## ZnPb$_{3}$Se$_{4}$ in I-42m
MS-B86bl results
electron band mass: 0.56 m0

## NaSrN in I4mm
SCAN results
electron band mass: 0.17 m0

## TiSiO$_{4}$ in I-4
LDA+U results
remark: doubtful
electron band mass: 4.57 m0

## HgPtNbLi in F-43m
GGA-PBEsol results
electron band mass: 2.50 m0

## Zn$_{2}$BaCs$_{2}$Se$_{3}$S in Cm
GGA-PBEsol results
electron band mass: 0.26 m0

## PbSr$_{4}$Te$_{3}$Se$_{2}$ in Cm
TASK results
remark: doubtful
electron band mass: 0.21 m0

## LiCuInAlTe4 in I-4
GGA-PBEsol results
electron band mass: 0.14 m0

## AlGa$_{2}$P$_{2}$N in Cm
GGA-PBEsol results
electron band mass: 0.13 m0